DFT results

Pb$_{2}$SSe (No. 166)
functional: rev-vdW-DF2
formation energy: -0.6 eV per atom